Calculated properties

* tellurium(VI) oxide (TeO3) in R-3c, (21-31)-oriented surface: r2SCAN meta-GGA IP 6.33 eV
* Cs2PdGeO4 in P42/m, (1 0 1)-oriented surface: r2SCAN meta-GGA IP 2.74 eV
* MgZnPtO4 in Imma, (1 0 1)-oriented surface: r2SCAN meta-GGA IP 3.79 eV
* RbHf2N3 in I4/mmm, (1 0 1)-oriented surface: r2SCAN meta-GGA IP 2.90 eV
* TlBa6Lu2Ta3O18 in P-3, (01-12)-oriented surface: r2SCAN meta-GGA IP 4.27 eV
* RuTeS in P21/c, (1 0 0)-oriented surface: r²SCAN+rVV10 IP 4.70 eV
* skippenite (Bi2TeSe2), (0001)-oriented surface: r²SCAN+rVV10 IP 5.85 eV
* Y3AlO6 in Cmc21, (110) surface: r2SCAN meta-GGA IP 5.36 eV